Calculated properties

crystal; symmetry; theory; result
orthorhombic La₂Ir₅Cu₅; #47; DFT (r2SCAN); "intraband plasma frequency 3.47 eV; Fermi velocity v_F (rms) 3.72 ×10⁵ m/s; electrical resistivity times electron MFP 17.1 ×10⁻¹⁶ Ω m²; ω_p,min 2.41 eV; highest plasma frequency ω_p in any direction 4.18 eV; ρλ product along the best axis 13.7 ×10⁻¹⁶ Ω m²"
La8RhAu5; I-4; DFT (r2SCAN); "rhodium electric field gradient (V_zz) -23.0 ×10²¹ V/m²; Rh-site field-gradient asymmetry parameter 0.00"